DFT results

| Crystal | Symmetry | Case | Functional | Remark | Result | experiment |
|---|---|---|---|---|---|---|
| ilmenite-type nickel(II) titanate | - | Pd_Ni, 1 in every 8 substituted | r2SCAN | not the ground state | net spin magnetic moment per cell 16 μB; largest local spin magnetic moment μ_spin 1.662 μB | - |
| Hf2Zr2Al3 | Cmmm | - | optB86b-vdW | - | density of states within about 0.4 eV of the Fermi energy 0.576 states/eV per atom | - |
| SnGe₁₁ | No. 146 | neutral v_Ge (site 4 of 7), 48-atom supercell | PBEsol | - | density of states within about 0.4 eV of the Fermi energy 0.177 states/eV per atom | - |
| TiV₈Mo₃ | No. 156 | Mn_V (site 1 of 4), 1 in every 24 substituted | r2SCAN | - | a 4.979 Å; c-axis lattice parameter 7.918 Å; average distance from the impurity site to the 6 nearest atoms 2.409 Å; change in average atomic volume -0.602 % | - |
| 1T-titanium(IV) sulfide | - | - | r2SCAN+D3(BJ) | - | a 3.401 Å; c-axis lattice parameter 5.704 Å | a = 3.407, c = 5.696 Å |
| MgLa2TiO6 | P21/c | Eu substituting for La, 1 in 8 | PBEsol | - | calculated widest DOS gap near the Fermi level EF 2.855 eV; calculated energy gap between occupied and unoccupied states 0.061 eV | - |
| ZrSn₃Se₈ | No. 10 | - | rVV10 | - | V/N 26.9 Å3/atom | - |
| Cs₄CdNi₃F₁₂ | No. 166 | - | HLE16 | - | largest local spin magnetic moment μ_spin 1.622 μB | - |